First-principles data

We ran r²SCAN-D4//rev-vdW-DF2 on the sublimation 1/2 Al2(C8H15N2)2(Et)4(s) → AlC12H25N2(g) (C8H15N2 has SMILES CCC(C)N=C1CCC[N-]1) (molecular solid, P21/c, 2 f.u. per primitive cell) (remark: the same calculation in rev-vdW-DF2 missed its lab check on differences between like compounds) and found that its sublimation energy at 0 K without ZPE is 131.6 kJ/mol and its heat of sublimation at 298 K (approximated as static energy − 2RT) is 126.7 kJ/mol.

We ran r²SCAN-D4//rev-vdW-DF2 on solid Mo(C5H15N2Si)(NtBu)2Br (C5H15N2Si has SMILES CN(C)[N-][Si](C)(C)C) (hypothetical molecular crystal isostructural with the W analogue, space group P21/c, 4 f.u. per primitive cell, ordered approximation to a disordered crystal) (remark: the same calculation in rev-vdW-DF2 missed its lab check on differences between like compounds) and found that its sublimation energy at 0 K without ZPE is 102.2 kJ/mol, its heat of sublimation at 298 K (approximated as static energy − 2RT) is 97.3 kJ/mol and its ΔE_disp (D4 part of the static sublimation energy) is 68.9 kJ/mol.

When bulk solid GeBr4 (molecular solid, P21/c, 4 f.u. per primitive cell) is calculated with rev-vdW-DF2 (remark: this method missed its lab check on differences between like compounds; this functional's sublimation energies depend on the pseudopotentials), the sublimation energy at 0 K without ZPE is 64.0 kJ/mol, the molar sublimation enthalpy Δ_subH_m(298 K) is 59.0 kJ/mol, the E_coh (relative to isolated molecules at the in-crystal geometry) is 64.1 kJ/mol and the conformational energy change from the in-crystal to the relaxed gas-phase geometry is -0.1 kJ/mol.

We ran rev-vdW-DF2 on solid Al(OtBu)3(C2H7N) (C2H7N has SMILES CNC) (molecular crystal, space group P21/c, 4 formula units per primitive cell, hypothetical packing copied from the Ga analogue, an ordered model of a disordered crystal) (remark: this method missed its lab check on differences between like compounds; this functional's sublimation energies depend on the pseudopotentials) and found that its sublimation energy at 0 K without ZPE is 120.2 kJ/mol, its heat of sublimation at 298 K (approximated as static energy − 2RT) is 115.2 kJ/mol, its E_coh (relative to isolated molecules at the in-crystal geometry) is 142.3 kJ/mol and its conformational energy change from the in-crystal to the relaxed gas-phase geometry is -22.1 kJ/mol.